{"formula": "strontium aluminum sulfide SrAl₄S₇", "sg": "C2/c, monoclinic", "case": "ε_[010] = +1%, uniaxial", "xc": "DFT (r2SCAN)", "unit cell dimension a [angstrom]": 16.40, "lattice constant b [angstrom]": 11.00, "c-axis length [angstrom]": 6.809, "density [g/cm^3]": 2.367, "mean nearest-neighbour (NN) spacing [angstrom]": 2.293, "shortest Sr–neighbor distance in the first coordination shell [angstrom]": 2.943}